Ag1 Al1 Mg6 (100) in I4/mmm, t_film = 4.5 Å; r²SCAN; E_surf: 0.8 J/m^2